We ran HSE06 on YGa5N6 in P-3m1 (on the lattice of YSc5N6) and found that its calculated direct band gap is 1.282 eV.